A neutral Co-on-vanadium antisite (Co_V) in cobalt(II) metavanadate (CoV₂O₆) (space group C2/m, no. 12) (27-atom supercell) was studied in GGA-PBEsol, where its net spin moment of the cell equals 11 μB and its largest spin moment on one atom equals 2.350 μB.
A Ga substitutional on Zn (Ga_Zn) in Cd₃ZnTe₄ (space group P4̄3m, no. 215) (1 in every 4 substituted) was studied in HSE, where its net spin moment of the cell equals 0.999 μB and its largest spin moment on one atom equals 0.122 μB.
A Ti substitutional on Sc (Ti_Sc) (site 2 of 2) in YSc₂InN₄ (space group I4̄m2, no. 119) (with 25% titanium) was studied in GGA-PBE (remark: doubtful), where its net spin moment of the cell equals 0.189 μB and its largest spin moment on one atom equals 0.086 μB.
Within r²SCAN, a F substitutional on O (F_O) (4-fold site) in Sc₂ZnGeO₆ (space group R3, no. 146) (with 16.7% fluorine) is found to have a net spin moment of the cell of 0.991 μB and a largest spin moment on one atom of 0.136 μB.
A N substitutional on O (N_O) in scheelite-type lead tungsten oxide (1 in every 16 substituted) was studied in r2SCAN+rVV10, where its net spin moment of the cell equals 0.961 μB and its largest spin moment on one atom equals 0.304 μB.
Within LAK, La substituting for Ba (20-fold site) in orthorhombic Ba2SiO4 (space group Pnma) (1 in 8) is found to have a net spin moment of the cell of 1 μB and a largest spin moment on one atom of 0.430 μB.
Within GGA-PBE, a Sb substitutional on Zr (Sb_Zr) (site 2 of 2) in Zr₃SiO₈ (space group Cmmm, no. 65) (1 in every 6 substituted) (remark: doubtful) is found to have a net spin moment of the cell of 0.259 μB and a largest spin moment on one atom of 0.052 μB.
A neutral Te vacancy (site 1 of 7) in WMo3SeTe7 (space group P3m1) (36-atom cell) was studied in GGA-PBEsol, where its net spin moment of the cell equals 0.000 μB and its largest spin moment on one atom equals 0.000 μB.
A P substitutional on S (P_S) in Ga₄Te₃S (space group P3m1, no. 156) (1 in every 4 substituted) was studied in PBE+D4 (remark: doubtful), where its net spin moment of the cell equals 0.359 μB and its largest spin moment on one atom equals 0.080 μB.
Within DFT-LDA, a Cl substitutional on Se (Cl_Se) in 2H-tungsten(IV) selenide (space group P6₃/mmc, no. 194) (+4.5% (0001) epitaxial strain, dopant fraction 1/16) (remark: doubtful) is found to have a net spin moment of the cell of 0.001 μB and a largest spin moment on one atom of 0.000 μB.
Within GGA-PBE, a neutral Sc vacancy defect (Vac_Sc) (site 4 of 4) in Sc₇InN₈ (space group C2/m, no. 12) (32-atom supercell) (remark: doubtful) is found to have a net spin moment of the cell of 0.356 μB and a largest spin moment on one atom of 0.057 μB.
A neutral N self-interstitial (Nᵢ) in Sc₃InAl₂N₆ (space group P4mm, no. 99) (48-atom supercell) was studied in GGA-PBE (remark: doubtful), where its net spin moment of the cell equals 0.110 μB and its largest spin moment on one atom equals 0.017 μB.
Within SCAN, a neutral P vacancy defect (Vac_P) (site 2 of 2) in Al₄P₃As (space group Amm2, no. 38) (biaxial ε∥ = -1.2% on (001), 32 atoms/cell) is found to have a net spin moment of the cell of 1 μB and a largest spin moment on one atom of 0.070 μB.
Within DFT-LDA, a neutral Al vacancy defect (Vac_Al) (site 2 of 3) in InGa₂Al₃N₆ (space group P3m1, no. 156) (36-atom supercell) (remark: doubtful: the moment doesn't fit the electron count, so bands are partly filled on this k-mesh) is found to have a net spin moment of the cell of 2.75 μB and a largest spin moment on one atom of 0.595 μB.
A neutral Si vacancy (site 1 of 2) in GeSi3O8 (space group Cmmm) (24-atom cell) was studied in GGA-PBEsol (remark: doubtful: the moment doesn't fit the electron count, so bands are partly filled on this k-mesh), where its net spin moment of the cell equals 3.65 μB and its largest spin moment on one atom equals 0.422 μB.
A neutral Te vacancy defect (Vac_Te) (site 3 of 3) in WMoSTe₃ (space group P3m1, no. 156) (24-atom supercell) was studied in GGA-PBE (remark: doubtful), where its net spin moment of the cell equals 0.000 μB.
A neutral Al vacancy in ScInAlN3 (space group P3m1) (24-atom cell) was studied in DFT-LDA (remark: doubtful: the moment doesn't fit the electron count, so bands are partly filled on this k-mesh), where its net spin moment of the cell equals 1.173 μB and its largest spin moment on one atom equals 0.247 μB.
Within GGA-PBEsol, a neutral As interstitial in Ga2PAs (space group P3m1) (36-atom cell) (remark: doubtful: the moment doesn't fit the electron count, so bands are partly filled on this k-mesh) is found to have a net spin moment of the cell of 0.750 μB and a largest spin moment on one atom of 0.192 μB.
Within r²SCAN, a P substitutional on Se (P_Se) (site 1 of 2) in Ga₄TeSe₂S (space group P3m1, no. 156) (1 in every 8 substituted) (remark: doubtful) is found to have a net spin moment of the cell of 0.305 μB and a largest spin moment on one atom of 0.033 μB.
Within DFT-LDA, Au substituting for Mg (next to 1 S and 3 Se) in Mg2Cd4S5Se (space group P3m1) (1 in 6) (remark: doubtful: the moment doesn't fit the electron count, so bands are partly filled on this k-mesh) is found to have a net spin moment of the cell of 0.556 μB and a largest spin moment on one atom of 0.150 μB.
Within GGA-PBE, a Ba substitutional on K (Ba_K) in cubic potassium metatantalate (with 25% barium) (remark: doubtful) is found to have a net spin moment of the cell of 0.250 μB and a largest spin moment on one atom of 0.047 μB.
Within GGA-PBEsol, a Pb substitutional on Bi (Pb_Bi) in K₃BiO₃ (space group P2₁3, no. 198) (1 in every 4 substituted) is found to have a net spin moment of the cell of 1 μB and a largest spin moment on one atom of 0.186 μB.
A F substitutional on O (F_O) (next to 1 Sc and 2 Ta) in scandium orthotantalate (ScTaO₄) (space group I4̄m2, no. 119) (with 25% fluorine) was studied in GGA-PBEsol (remark: doubtful), where its net spin moment of the cell equals 0.293 μB and its largest spin moment on one atom equals 0.196 μB.
A neutral Si vacancy in GeSiO4 (space group P21) (24-atom cell) was studied in GGA-PBEsol, where its net spin moment of the cell equals 4 μB and its largest spin moment on one atom equals 0.798 μB.